First-principles data

compound	space group	functional	result
cubic GaCuPdRh	F-43m, no. 216	r2SCAN	states at the Fermi level per eV per atom of its element (Rh 4d) 0.28; states at the Fermi level per eV per atom of its element (Pd 4d) 0.080; states at the Fermi level per eV per atom of its element (Cu 3d) 0.14; states at the Fermi level per eV per atom of its element (Ga 4s) 0.030; states at the Fermi level per eV per atom of its element (Ga 4p) 0.14
trigonal Zn8RuMg3	P3m1, no. 156	r2SCAN	states at the Fermi level per eV per atom of its element (Ru 4d) 0.57; states at the Fermi level per eV per atom of its element (Zn 3d) 0.004
Mg6Zn6In	Immm	r2SCAN	states at the Fermi level per eV per atom of its element (Zn 3d) 0.008; states at the Fermi level per eV per atom of its element (In 5s) 0.12; states at the Fermi level per eV per atom of its element (In 5p) 0.40
orthorhombic InYLa3	Cmcm, no. 63	r2SCAN	states at the Fermi level per eV per atom of its element (La 5d) 1.44; states at the Fermi level per eV per atom of its element (La 4f) 0.16; states at the Fermi level per eV per atom of its element (Y 4d) 0.97; states at the Fermi level per eV per atom of its element (In 5s) 0.024; states at the Fermi level per eV per atom of its element (In 5p) 0.44
orthorhombic AlTm	Pbcm, no. 57	r2SCAN	states at the Fermi level per eV per atom of its element (Tm 5d) 0.89; states at the Fermi level per eV per atom of its element (Al 3p) 0.26
orthorhombic IrVHf	Imma, no. 74	r2SCAN	states at the Fermi level per eV per atom of its element (Hf 5d) 0.44; states at the Fermi level per eV per atom of its element (V 3d) 0.82; states at the Fermi level per eV per atom of its element (Ir 5d) 0.29
tetragonal Al4ZnPd	I41/amd, no. 141	r2SCAN	states at the Fermi level per eV per atom of its element (Pd 4d) 0.093; states at the Fermi level per eV per atom of its element (Zn 3d) 0.012; states at the Fermi level per eV per atom of its element (Al 3p) 0.32
monoclinic Al2GaLa8	C2/m, no. 12	r2SCAN	states at the Fermi level per eV per atom of its element (La 5d) 0.97; states at the Fermi level per eV per atom of its element (La 4f) 0.10; states at the Fermi level per eV per atom of its element (Ga 4s) 0.028; states at the Fermi level per eV per atom of its element (Ga 4p) 0.32; states at the Fermi level per eV per atom of its element (Al 3p) 0.26
monoclinic Au2CoLa8	C2/m, no. 12	r2SCAN	states at the Fermi level per eV per atom of its element (La 5d) 0.87; states at the Fermi level per eV per atom of its element (La 4f) 0.11; states at the Fermi level per eV per atom of its element (Co 3d) 0.39; states at the Fermi level per eV per atom of its element (Au 5d) 0.064
hexagonal Sn2Zr	P6222, no. 180	r2SCAN	states at the Fermi level per eV per atom of its element (Zr 4d) 0.83; states at the Fermi level per eV per atom of its element (Sn 5s) 0.027; states at the Fermi level per eV per atom of its element (Sn 5p) 0.18
orthorhombic In5Pt2La	Immm, no. 71	r2SCAN	states at the Fermi level per eV per atom of its element (La 5d) 0.49; states at the Fermi level per eV per atom of its element (La 4f) 0.11; states at the Fermi level per eV per atom of its element (Pt 5d) 0.19; states at the Fermi level per eV per atom of its element (In 5s) 0.056; states at the Fermi level per eV per atom of its element (In 5p) 0.23
monoclinic Sn4Ba5	C2/m, no. 12	r2SCAN	states at the Fermi level per eV per atom of its element (Ba 5d) 0.20; states at the Fermi level per eV per atom of its element (Sn 5s) 0.009; states at the Fermi level per eV per atom of its element (Sn 5p) 0.11
orthorhombic Al2Y3Ca	Pmma, no. 51	r2SCAN	states at the Fermi level per eV per atom of its element (Ca 3d) 0.21; states at the Fermi level per eV per atom of its element (Y 4d) 0.95; states at the Fermi level per eV per atom of its element (Al 3p) 0.23
tetragonal Cu2Pd9W	P4/mmm, no. 123	r2SCAN	states at the Fermi level per eV per atom of its element (W 5d) 1.20; states at the Fermi level per eV per atom of its element (Pd 4d) 0.78; states at the Fermi level per eV per atom of its element (Cu 3d) 0.33
tetragonal Ga5Sr2Ge3	P-4m2, no. 115	r2SCAN	states at the Fermi level per eV per atom of its element (Sr 4d) 0.17; states at the Fermi level per eV per atom of its element (Ga 4s) 0.062; states at the Fermi level per eV per atom of its element (Ga 4p) 0.20; states at the Fermi level per eV per atom of its element (Ge 4s) 0.058; states at the Fermi level per eV per atom of its element (Ge 4p) 0.19
orthorhombic AuPt4	Immm, no. 71	r2SCAN	states at the Fermi level per eV per atom of its element (Pt 5d) 1.69; states at the Fermi level per eV per atom of its element (Au 5d) 0.35
hexagonal SnRuHf	P-62m, no. 189	r2SCAN	states at the Fermi level per eV per atom of its element (Hf 5d) 0.24; states at the Fermi level per eV per atom of its element (Ru 4d) 0.42; states at the Fermi level per eV per atom of its element (Sn 5s) 0.009; states at the Fermi level per eV per atom of its element (Sn 5p) 0.17
rhombohedral UK2Te3O12	R-3m, no. 166	r2SCAN	states at the Fermi level per eV per atom of its element (U 6d) 0.040; states at the Fermi level per eV per atom of its element (U 5f) 0.34; states at the Fermi level per eV per atom of its element (Te 5s) 0.15; states at the Fermi level per eV per atom of its element (Te 5p) 0.016; states at the Fermi level per eV per atom of its element (O 2p) 0.046
monoclinic GaSc6Se3S2	C2/m, no. 12	r2SCAN	states at the Fermi level per eV per atom of its element (Sc 3d) 0.80; states at the Fermi level per eV per atom of its element (Ga 4s) 0.005; states at the Fermi level per eV per atom of its element (Ga 4p) 0.37; states at the Fermi level per eV per atom of its element (Se 4p) 0.077; states at the Fermi level per eV per atom of its element (S 3p) 0.046
orthorhombic In5Ca	Immm, no. 71	r2SCAN	states at the Fermi level per eV per atom of its element (Ca 3d) 0.38; states at the Fermi level per eV per atom of its element (In 5s) 0.084; states at the Fermi level per eV per atom of its element (In 5p) 0.33
tetragonal Ir4NbLa2Si3	P-4m2, no. 115	r2SCAN	states at the Fermi level per eV per atom of its element (La 5d) 0.81; states at the Fermi level per eV per atom of its element (La 4f) 0.11; states at the Fermi level per eV per atom of its element (Nb 4d) 1.85; states at the Fermi level per eV per atom of its element (Ir 5d) 0.37; states at the Fermi level per eV per atom of its element (Si 3p) 0.30
tetragonal Pd4La2GeP3	P4mm, no. 99	r2SCAN	states at the Fermi level per eV per atom of its element (La 5d) 0.38; states at the Fermi level per eV per atom of its element (La 4f) 0.099; states at the Fermi level per eV per atom of its element (Pd 4d) 0.26; states at the Fermi level per eV per atom of its element (Ge 4s) 0.038; states at the Fermi level per eV per atom of its element (Ge 4p) 0.39; states at the Fermi level per eV per atom of its element (P 3p) 0.26
monoclinic InRh2Ba2	C2/c, no. 15	r2SCAN	states at the Fermi level per eV per atom of its element (Ba 5d) 0.31; states at the Fermi level per eV per atom of its element (Rh 4d) 0.42; states at the Fermi level per eV per atom of its element (In 5s) 0.046; states at the Fermi level per eV per atom of its element (In 5p) 0.56
rhombohedral Y8CAs3Se4	R-3m, no. 166	r2SCAN	states at the Fermi level per eV per atom of its element (Y 4d) 0.53; states at the Fermi level per eV per atom of its element (C 2p) 0.072; states at the Fermi level per eV per atom of its element (As 4s) 0.004; states at the Fermi level per eV per atom of its element (As 4p) 0.087; states at the Fermi level per eV per atom of its element (Se 4p) 0.073
orthorhombic InRu2P	Pmmn, no. 59	r2SCAN	states at the Fermi level per eV per atom of its element (Ru 4d) 0.74; states at the Fermi level per eV per atom of its element (In 5s) 0.031; states at the Fermi level per eV per atom of its element (In 5p) 0.18; states at the Fermi level per eV per atom of its element (P 3p) 0.082
LaPd9Cu3	C2/m	r2SCAN	states at the Fermi level per eV per atom of its element (La 5d) 0.26; states at the Fermi level per eV per atom of its element (La 4f) 0.016; states at the Fermi level per eV per atom of its element (Pd 4d) 0.76; states at the Fermi level per eV per atom of its element (Cu 3d) 0.23
tetragonal Rh2CaBaN2	P-4m2, no. 115	r2SCAN	states at the Fermi level per eV per atom of its element (Ba 5d) 0.21; states at the Fermi level per eV per atom of its element (Ca 3d) 0.15; states at the Fermi level per eV per atom of its element (Rh 4d) 0.56; states at the Fermi level per eV per atom of its element (N 2p) 0.28
cubic InPt4Tb	F-43m, no. 216	r2SCAN	states at the Fermi level per eV per atom of its element (Tb 5d) 0.33; states at the Fermi level per eV per atom of its element (Pt 5d) 0.45; states at the Fermi level per eV per atom of its element (In 5s) 0.055; states at the Fermi level per eV per atom of its element (In 5p) 0.62
cubic ZnEu	Pm-3m, no. 221	r2SCAN	states at the Fermi level per eV per atom of its element (Eu 5d) 0.62; states at the Fermi level per eV per atom of its element (Eu 4f) 0.51; states at the Fermi level per eV per atom of its element (Zn 3d) 0.006
orthorhombic SnIn2Ir	Cmcm, no. 63	r2SCAN	states at the Fermi level per eV per atom of its element (Ir 5d) 0.31; states at the Fermi level per eV per atom of its element (In 5s) 0.046; states at the Fermi level per eV per atom of its element (In 5p) 0.26; states at the Fermi level per eV per atom of its element (Sn 5s) 0.084; states at the Fermi level per eV per atom of its element (Sn 5p) 0.23
Ba4YBi3O12	Im-3m	r2SCAN	states at the Fermi level per eV per atom of its element (Ba 5d) 0.002; states at the Fermi level per eV per atom of its element (Y 4d) 0.15; states at the Fermi level per eV per atom of its element (Bi 6s) 0.33; states at the Fermi level per eV per atom of its element (Bi 6p) 0.052; states at the Fermi level per eV per atom of its element (O 2p) 0.19
orthorhombic InPd6Mg5	Immm, no. 71	r2SCAN	states at the Fermi level per eV per atom of its element (Pd 4d) 0.22; states at the Fermi level per eV per atom of its element (In 5s) 0.080; states at the Fermi level per eV per atom of its element (In 5p) 0.70